Computed values

[r2SCAN+rVV10] C16H14Cl2Mo2N6O5 (space group P-1, triclinic): electron mass (at 14° from the normal to the ab plane) = 4.6 m_e, electron mass (at 14° from b) = 25 m_e
[r2SCAN meta-GGA] Mg3Pd2In9 (space group Immm, orthorhombic): interband ε2 (0.5 eV) = 95, interband ε2 (0.75 eV) = 77, interband ε2 (1 eV) = 69, interband ε2 (1.25 eV) = 51, interband ε2 (1.5 eV) = 36, interband ε2 (2 eV) = 25